Formula; System; Theory; Remark; Result
Cl in place of one Mo atom 1.2 Å below the Si-terminated hexagonal MoSi2(10-11) surface; Cl relaxes off the site; BEEF-vdW on rescaled rev-vdW-DF2 geometries; "the same calculation in rev-vdW-DF2 missed its lab check on pure metals; metastable, as the impurity lies lower away from the site; reference state: a host atom moved far off its site"; segregation energy E_seg with respect to the same type of site at a depth of 4.6 Å (negative if this site is favoured) -4.32 eV
freestanding HfO2 membrane with (-111) faces and 6 cation layers, derived from the monoclinic P21/c polymorph; bare, doped with 1 N for O and 1 F for O per 44 Å² cell, dopants in the middle layers; one-shot HSE06 on r2SCAN+rVV10 orbitals and geometries; not checked against measurements; solution energy (taking up HF and NH3 and giving off H2O) 1.660 eV per N